First-principles data

TlNbS2(0001) (P-6m2); r2SCAN; E_surf 0.1 J m⁻²